Simulation summary

| Formula | Space group | System | Functional | Remark | Result |
|---|---|---|---|---|---|
| the gas-phase reaction Pb(NEtMe)2 → Pb(NHMe)(NEtMe) + C2H4 | - | - | r2SCAN-D4//PBE0-D3(BJ) | not checked against measurements | activation enthalpy at 298 K (one step) 232.7 kJ/mol |
| single B_Si defect 0.4 Å beneath the Si-terminated ZrSi2(021) surface | - | axes c < a < b, B relaxes off the site | rev-vdW-DF2 | - | height of B above the clean surface's top atoms -1.27 Å; displacement of B from the lattice site 0.89 Å; distance from B to the nearest Si 2.11 Å; Bader charge of B -1.10 e; largest displacement of a host atom 0.13 Å |
| V_O–H complex near the a-HfO2/a-InGaZn4O7 interface | - | at a depth of 0.1 Å in amorphous InGaZn4O7 from interface 2 | HSE06 hybrid DFT | one site in one model; a lower structure may be missing; the passivant doesn't stay bonded at the defect; includes a wider rearrangement of the stack; its depth differs with its charge; not checked against measurements | binding energy (positive if bound) relative to a free H atom (Fermi level at the VBM of amorphous InGaZn4O7) 5.59 eV; binding energy (positive if bound) relative to a free H atom (Fermi level at mid-gap of amorphous InGaZn4O7) 4.36 eV; binding energy (positive if bound) relative to a free H atom (Fermi level at the CBM of amorphous InGaZn4O7) 3.12 eV |
| clean tungsten (110) surface | - | tricarbonyl(trimethylenemethane)ruthenium adsorbed on a full inhibitor layer of acetylacetone (enol) (bound by Hacac → C5H7O2* + ½ H2; 2.7 per nm²), 1.48 nm² supercell | r2SCAN+rVV10 | not checked against measurements | molecular adsorption energy (negative if bound) -0.49 eV |
| Ti in place of one Ni atom 3.3 Å below the Ni/Si-terminated NiSi(010) surface | - | axes b < a < c | r2SCAN+rVV10 on rescaled rev-vdW-DF2 geometries | the same calculation in rev-vdW-DF2 missed its lab check on pure metals | substitution energy (Ti taken from solid Ti, Ni returned to ferromagnetic solid Ni) 1.37 eV; segregation energy (from the like site 5.0 Å deep, negative if this site is favored) -0.14 eV |
| amorphous In-Ga-Zn-O (In:Ga:Zn = 2:1:1) | - | H atom (neighbours Zn at 1.63 Å (which has 3 O), In at 2.09 Å (5 O); nearest O at 2.24 and 2.50 Å; H at 1.94 Å) with the most spin in its sphere at an O vacancy holding two H (charge +1; as two H on metals; the missing O was bonded to 1 In, 1 Ga and 1 Zn; nearest metals Zn at 1.7 Å, Ga at 2.0 Å, In at 2.3 Å, Ga at 2.8 Å and Zn at 3.6 Å) | HSE06 on r2SCAN geometries | a learned potential made the glass; the structure isn't a minimum in HSE06; this form is never the stable one in HSE06 | net s spin on the atom (in its PAW sphere) 0.184 electrons |
| CH2OH* → CH2* + OH* on Si-terminated PtSi(011) (b < a < c) | - | - | rev-vdW-DF2 | not checked against measurements | reaction energy (each species adsorbed separately) -1.05 eV |
| bare Mo(110) | - | reaction [C4H10N]* + MoCl5 → Cl* + [C4H10N]MoCl4* at a full inhibitor layer of butylamine (bound by BuNH2 → C4H10N* + ½ H2; 5.9 per nm²), less one molecule per cell,, 1.54 nm² cell, gas at 10 Pa | transition-state theory on rev-vdW-DF2//r2SCAN+rVV10 | not checked against measurements; from a constrained structure, not a true saddle; its electronic state is in doubt; the adsorbed precursor is ionized, so this holds only at about one per cell; the top may be a constrained point on the way into the layer; with estimated vibrations | log10 of the net rate per site in s⁻¹, ignoring competing reactions (250 °C) 4.1; log10 of the net rate per site in s⁻¹, ignoring competing reactions (400 °C) 4.0; log10 of the net rate per site in s⁻¹, ignoring competing reactions (550 °C) 3.7 |
| surface reaction Mo(CO)3(ad) → Mo(CO)2(ad) + CO(ad) on Si-terminated MoSi2(10-11) (hexagonal phase) | - | - | rev-vdW-DF2 | this method missed its lab check; no saddle, and the path may rise further; the top lies below the separated reactants or products | energy of the proposed path's top above the adsorbed reactant 0.38 eV |
| NaCl-type GaN with In substituting 50% of the cations | - | zero stress, one Ga24In24N48 special quasirandom structure (SQS) | HSE06 on r2SCAN+rVV10 geometries | the same calculation in r2SCAN+rVV10 missed its lab check | energy relative to the wurtzite phase 708.2 meV per formula unit |
| GaP | - | Cl-on-P substitution (ClP), most stable configuration of each charge state | r2SCAN meta-GGA | not checked against measurements | transition level above valence band (+2/0) 1.26 eV; pressure coefficient of the transition level's height above the valence band (+2/0) -24 meV/GPa; pressure coefficient of the transition level's depth below the conduction band (+2/0) 5 meV/GPa |
| interstitial H2 molecule in InGaZnO4 (amorphous) | - | - | DD-PBE0 | a learned potential made the glass; not checked against measurements | standard deviation over sites beside voids of the lowest single-hop barrier (charge 0, from H2 to one H on metal and a hydroxyl) 0.15 eV; standard deviation over sites beside voids of the lowest single-hop barrier (charge 0, H2 moves to another place) 0.54 eV |
| SiO2 on 4H-SiC(0001) and (000-1) | - | Si atom (bonded to 4 O at 1.61 to 1.62 Å; 4.2 Å from the defect's centre; 5.1 Å into the amorphous SiO2 from the interface at the C face (000-1) of 4H-SiC) at interstitial H (charge +1; 3.8 Å into the amorphous SiO2 from the interface at the Si face (0001) of 4H-SiC) in a stack | r2SCAN ΔSCF on HSE06 geometries | atoms' shifts narrowly missed their lab check; one small model of the interface; a bond of the stack has broken; the frozen core made Si's shifts 12% too large in test molecules | core-level Si 2p binding-energy shift (relative to the same atom without the defect) 0.45 eV |
| the gas-phase ion-pair formation e⁻ + Al(SH)2 → Al(SH)⁺ + SH⁻ + e⁻ | - | - | PBE0-D3(BJ)//ωB97X-D3(BJ) | not checked against measurements | thermochemical threshold energy at 0 K 8.67 eV |
| bare monoclinic ZrO2(-111) | - | surface Zr atom (bonded to 6 O, and to F of the adsorbate; 1.3 Å below the adsorbate-free surface's top heavy atom; one of 2 alike) beside reacted SiF4 (split into F3Si (on O and Zr) and F (on Zr)), coverage 0.75 per nm² | HSE06 ΔSCF on r2SCAN+rVV10 geometries | its lab check passed, but had no case like this; its calibration, in a metal, may not carry over; other products may be lower; less sure for a transition metal in a compound | core-level Zr 3d5/2 binding energy (from the vacuum level of the adsorbate-free surface, calibrated to one measured line) 186.90 eV |
| molybdenite (MoS2) | P63/mmc | N-on-S substitution (NS), 2H polytype, at the measured lattice, charge 0, C3v symmetry, local vibrational mode: the highest of 3 | DFT (PBEsol) | - | harmonic wavenumber 584 cm-1 |
| SnH2⁺ (weakly bound adduct) + F⁻ channel in electron-impact dipolar dissociation of gas-phase SnH2F | - | - | B2GP-PLYP-D3(BJ)//ωB97X-D3(BJ) | not checked against measurements | thermochemical threshold energy at 0 K 8.10 eV |
| the reaction RhH(CO)4* + H* → Rh(CO)4* + H2* on Rh(111) | - | - | rev-vdW-DF2 | this method puts whole depositions too far uphill; a bond is so stretched that an adsorbate may be little more than its pieces; a ligand is bound by another atom than usual | reaction energy (each species adsorbed separately) -0.30 eV |
| amorphous Ga-Zn oxide (Ga:Zn = 1:2) | - | O atom (bonded to 1 Ga and 3 Zn; 3.59 Å from the defect) at an O vacancy holding two H (charge +2; as one H on metal and a hydroxyl; the missing O was bonded to 1 Ga and 3 Zn; nearest metals Ga at 1.9 Å, Zn at 1.9 Å, Zn at 2.1 Å, Zn at 2.8 Å and Zn at 3.3 Å) | HSE06 on r2SCAN geometries | such values missed their lab check; a learned potential made the glass | quadrupole coupling C_Q of ¹⁷O -2.33 MHz |
| clean ruthenium (0001) surface | - | trichloro(propyl)silane adsorbed, 1.01 nm² supercell | r2SCAN+rVV10 | - | molecular adsorption energy (negative if bound) -1.11 eV |
| free-standing slab model of the anatase (I41/amd) TiO2 (001) surface containing 6 cation layers | - | 2×2 cell of area 57 Å², 2 O added to each side in a peroxo configuration | r2SCAN+rVV10 | not checked against measurements | surface energy (mean of both faces, relative to the crystal and free O2 at 0 K) 1.37 J/m²; energy change from the bare film (per O added as a peroxide, taking up O2, negative if favorable) 0.014 eV; magnitude of the difference between its faces' vacuum levels 0.01 eV; change in ionisation energy from the bare film (from the bulk band edge, mean of both faces) 0.63 eV |
| monoclinic HfO2 | - | pair made of a H interstitial defect and a F-on-O substitution (H_i–F_O), charge -1, spin 1/2, on the O site with 3 Hf at a mean 2.08 Å, about C1 symmetry, nucleus: H with 2 Hf at 2.00 to 2.05 Å, 1 F at 2.14 Å and 3 O at 2.20 to 2.25 Å, part of the defect, 3.11 Å from the atom with the most spin | HSE06 hybrid DFT | this charge is never the stable one | isotropic ¹H hyperfine coupling a -0.26 MHz; axial ¹H hyperfine coupling b (A∥ = a + 2b) 0.94 MHz; net spin on the atom (in its Voronoi cell) 0.001 electrons |
| gas-phase ion-pair formation e⁻ + MeCpH → C6H7⁺ (SMILES [CH2]C1=CC=CC1) + H⁻ + e⁻ | - | parent molecule: 1-methylcyclopentadiene | PBE0-D3(BJ)//ωB97X-D3(BJ) | not checked against measurements | thermochemical threshold energy at 0 K 9.69 eV |
| one Ag atom on suspended single-layer 1H-WSe2 with one O substituting for Se on the upper side | - | - | rev-vdW-DF2 on r2SCAN+rVV10 geometries | the same calculation in r2SCAN+rVV10 missed its lab check | binding energy (at its deepest site, against the free atom, positive if bound) 0.61 eV; energy relative to the free atom (at the transition state for passing through) 3.98 eV; energy relative to an adatom on the pristine sheet (at its deepest site) -0.03 eV; energy relative to an adatom on the pristine sheet (at the transition state for passing through) 4.56 eV |